{"compound": "aqueous conversion of [Cd(C2H7NO)2(H2O)2]²⁺ (distorted octahedral, singlet, ligand bound by 2 alcohol OH and 2 amine N, protonated at coordinated alcohol O ×2) to [Cd(C2H7NO)2(H2O)3]²⁺ (octahedral, singlet, ligand bound by 1 alcohol OH and 2 amine N, protonated at alcohol O and coordinated alcohol O)", "system": "balanced by liquid water; ligand, in any protonation state: ethanolamine", "method": "ωB97M-V/SMD//B3LYP-D4 with no outer waters", "remark": "not checked against measurements", "standard ΔG at 25 °C [kJ mol⁻¹]": 14.6}
{"compound": "aqueous conversion of [Fe(CH2N5)(OH)(H2O)4] (octahedral, quintet, ligand bound by 1 ring N) to [Fe(CH2N5)(OH)(H2O)3] (trigonal bipyramidal, quintet, ligand bound by 1 ring N)", "system": "balanced by liquid water; ligand, in any protonation state: 5-aminotetrazolate", "method": "ωB97M-V/SMD//B3LYP-D4 with 12 explicit outer waters and a learned potential's vibrations", "remark": "not checked against measurements; unsure by about 10 kJ/mol", "standard ΔG at 25 °C [kJ mol⁻¹]": 0.0}
{"compound": "aqueous conversion of [Bi(C4H3O6)(H2O)3] (roughly octahedral, singlet, ligand bound by 1 alcohol O and 2 carboxyl O, protonated at alcohol O) to [Bi(C4H3O6)(H2O)4] (capped trigonal prismatic, singlet, ligand bound by 1 alcohol O and 2 carboxyl O, protonated at alcohol O)", "system": "balanced by liquid water; ligand, in any protonation state: L-tartrate", "method": "LC-ωPBE-D3(BJ)/SMD//B3LYP-D4 with no outer waters", "remark": "not checked against measurements", "standard ΔG at 25 °C [kJ mol⁻¹]": 10.2}
{"compound": "aqueous conversion of [Ce(C5H8NO2)(H2O)7]²⁺ (tricapped trigonal prismatic, doublet, ligand bound by 1 amine N and 1 carboxyl O) to [Ce(C5H8NO2)(H2O)7]²⁺ (square antiprismatic, doublet, ligand bound by 1 carboxyl O)", "system": "ligand, in any protonation state: L-prolinate", "method": "r2SCAN-D4/SMD//B3LYP-D4 with no outer waters", "remark": "not checked against measurements; Ce's f orbital was held fixed, which can move it by several kJ/mol", "standard ΔG at 25 °C [kJ mol⁻¹]": -0.3}